First-principles data

zincblende GaP (F-43m), Mg_{Ga}–V_{Ga}; DFT-HSE06 (remark: Mg_Ga–v_Ga can rearrange into a lower defect; shallow levels aren't counted); lowest stable charge state q_min -4 e
Ga1.75As0.25O3 (C2/m), random alloy; DFT-r2SCAN; volume 11 Å³ per atom